Calculations on the (110) surface of TiMg (Pm-3m) (7.1 Å film) with PBEsol yield a work function of 4.20 eV.

With PBE, we obtain for an AgCuAl(100) slab (I4mm, tetragonal) (14.2 Å film) a work function of 4.11 eV.

Calculations on a thin (0001)-oriented layer of FeCo<sub>2</sub> (about 12 Å thick ({111} on the underlying cubic axes), with Pd for the outermost Co) with PBE yield a work function of 4.82 eV.

With PBEsol, we obtain for the (100) surface of OsRuAl4 (C2/m) (16.7 Å film) a work function of 3.08 eV.